ZnMg4Te5 (R3m, No. 160) by SevenNet-l3i5 (machine-learned potential) → volume 33.6 Å^3/atom